Calculated properties

GaInPAs in No. 25 (under uniaxial strain of -2.4% in the [001] direction) was studied in DFT-LDA, where its volume equals 23.3 Å³/atom.

Bi4CdZnSr4 in No. 8 was studied in DFT (PBEsol), where its transverse speed of sound in a polycrystal equals 1.549 km/s and its elastic Debye temperature equals 159.3 K.

AuLu2Hf in No. 123 was studied in r2SCAN+SOC, where its volume equals 23.2 Å³/atom.

Al5PAs4 in No. 44 was studied in r2SCAN meta-GGA, where its hole mass (harmonic mean over directions) equals 0.289 m_e.